- gas-phase dissociation CoCp(CO)(PH3)⁻ → CoCp(PH3)⁻ + CO: ωB97M-V//ωB97X-D3(BJ) (remark: not checked against measurements; the double hybrid and the other functionals disagree; spin-contaminated) fragmentation energy at 0 K 1.35 eV